crystal, symmetry, theory, volume [Å³ per atom]
Ni2 Pt4 Ti5 Zr1, Pm, MACE-MPA-0 (machine-learned potential), 16.1